Calculated properties

Pb2Si2Ge3C (Fmm2), on the lattice of Sn2Si2Ge3C by WC → density of states at the Fermi level 0.140 states/eV per atom